An O atom (bonded to 2 Ga; 2.91 Å from the defect) at an O vacancy with two H 3.4 and 5.8 Å away (charge +2; as one H on metal and a hydroxyl; the missing O was bonded to 2 Ga and 1 Zn; the metals nearest to the vacant site are Ga at 1.7 Å, Ga at 2.0 Å, Zn at 2.2 Å, Ga at 3.3 Å and Zn at 3.4 Å) in amorphous Ga-Zn mixed oxide with a molar Ga-to-Zn ratio of 2:1 was studied in HSE06 on r2SCAN geometries (remark: such values missed their lab check; a learned potential made the glass; includes a lasting rearrangement of the glass), where its ¹⁷O C_Q equals -5.47 MHz.
An O atom (bonded to 2 In and 1 Ga; 3.44 Å from the defect) at an O vacancy (charge 0; the missing O was bonded to 2 In and 2 Ga; nearest metals Ga at 1.6 Å, In at 2.0 Å, In at 2.2 Å, Ga at 2.2 Å and Zn at 3.5 Å) in amorphous 2:3:1 indium-gallium-zinc oxide was studied in LAK on r2SCAN geometries (remark: such values missed their lab check; a learned potential made the glass), where its ¹⁷O C_Q equals 5.79 MHz.
An O atom (bonded to 3 Ga; 2.00 Å from the defect) at an O vacancy holding one H (charge -1; as H on metal; the missing O was bonded to 3 Ga; nearest metals Ga at 1.5 Å, Ga at 2.1 Å, Ga at 2.4 Å, Ga at 3.7 Å and Ga at 3.8 Å) in amorphous In-Ga-Zn oxide (In:Ga:Zn = 1:4:1) was studied in LAK on r2SCAN geometries (remark: such values missed their lab check; a learned potential made the glass; metals trap two of the electrons, and in HSE06 such forms are almost never as stable as charge +1), where its ¹⁷O C_Q equals 5.48 MHz.
An O atom (bonded to 3 Ga at 1.87 to 1.89 Å) in amorphous Ga-Zn mixed oxide with a molar Ga-to-Zn ratio of 5:1 (quenched structure 5, no defects) was studied in HSE06 on r2SCAN geometries (remark: such values missed their lab check; a learned potential made the glass), where its ¹⁷O C_Q equals 6.02 MHz.
Within HSE06 on r2SCAN geometries, an O atom (bonded to 2 Ga and 1 Zn; 2.66 Å from the defect) at an O vacancy holding one H (charge -1; as H on metal; the missing O was bonded to 1 In and 2 Ga; nearest metals Ga at 1.9 Å, Ga at 1.9 Å, Zn at 3.0 Å, Ga at 3.1 Å and Ga at 3.2 Å) in amorphous In-Ga-Zn oxide (In:Ga:Zn = 1:2:1) (remark: such values missed their lab check; a learned potential made the glass; it may ionize in a larger cell; metals trap two of the electrons, and in HSE06 such forms are almost never as stable as charge +1; includes a lasting rearrangement of the glass; the sign means little, as η is near 1) is found to have a ¹⁷O C_Q of -5.24 MHz.
Within HSE06 on r2SCAN geometries, an O atom (bonded to 3 In and 1 Zn; to 3 In without the defect; 3.63 Å from the defect) at interstitial H (charge -1; as a hydroxyl; nearest metals In at 2.5 Å, In at 2.7 Å, In at 2.8 Å, Ga at 2.8 Å and Ga at 2.9 Å) in amorphous In-Ga-Zn oxide (In:Ga:Zn = 10:1:1) (remark: such values missed their lab check; a learned potential made the glass; it may ionize in a larger cell; metals trap two of the electrons, and in HSE06 such forms are almost never as stable as charge +1) is found to have a ¹⁷O C_Q of 4.02 MHz.
An O atom (bonded to 4 In; 3.56 Å from the defect) at an O vacancy holding two H (charge +2; as one H on metal and a hydroxyl; the missing O was bonded to 3 In; nearest metals In at 2.0 Å, In at 2.3 Å, In at 2.7 Å, Zn at 2.8 Å and In at 3.5 Å) in amorphous In-Zn mixed oxide with a molar In-to-Zn ratio of 5:1 was studied in DFT (r2SCAN) (remark: such values missed their lab check; a learned potential made the glass), where its ¹⁷O C_Q equals 2.11 MHz and its η_Q equals 0.53.
An O atom (neighbours Ga at 1.81 Å (which has 4 O), Zn at 1.89 Å (4 O), Ga at 1.90 Å (3 O); 2.96 Å from the defect) at an O vacancy (charge 0; the missing O was bonded to 1 Ga and 2 Zn; nearest metals Ga at 1.5 Å, Zn at 1.8 Å, Zn at 2.1 Å, Ga at 2.8 Å and Ga at 3.3 Å) in amorphous Ga-Zn mixed oxide with a molar Ga-to-Zn ratio of 1:1 was studied in LAK on r2SCAN geometries (remark: such values missed their lab check; a learned potential made the glass), where its ¹⁷O C_Q equals 4.93 MHz and its η_Q equals 0.51.